PBEsol ΔSCF on r2SCAN geometries run on cubic Y2O3 (Ia-3), vacancy of O, charge 0, atom: Y with 5 O at 2.22 to 2.35 Å, 2.3 Å from the defect (remark: such values missed their lab check, which had only other elements) finished: ΔE_B(Y 3d) relative to the same site in the perfect lattice = -0.53 eV, Y 3d BE shift referenced to the mean over Y sites in the pristine host = -0.55 eV